DFT results

SrTi0.5Ru0.5O3 in Pm-3m, random-alloy phase; r²SCAN; mixing enthalpy: -24.1 meV atom⁻¹; interaction parameter Ω: -0.483 eV per shared site; net spin magnetization: 0.20 Bohr magnetons per atom; theoretical density: 5.82 g cm⁻³; relative volume deviation from Vegard's law: -0.6 %
Sc2Te2.25Se0.75 in Fddd, random-alloy phase; r²SCAN+rVV10; mixing enthalpy: 15.4 meV atom⁻¹; interaction parameter Ω: 0.137 eV per shared site; theoretical density: 5.14 g cm⁻³; relative volume deviation from Vegard's law: 0.2 %
YV0.375Al0.625O3 in Pnma, random-alloy phase; r²SCAN+U; mixing enthalpy: 10.0 meV atom⁻¹; interaction parameter Ω: 0.213 eV per shared site; net spin magnetization: 0.15 Bohr magnetons per atom; theoretical density: 5.41 g cm⁻³; relative volume deviation from Vegard's law: 0.3 %
Co(Sn0.75Ta0.25)2 in I4/mcm, random-alloy phase; r²SCAN; mixing enthalpy: 70.1 meV atom⁻¹; interaction parameter Ω: 0.561 eV per shared site; theoretical density: 10.52 g cm⁻³; relative volume deviation from Vegard's law: -1.0 %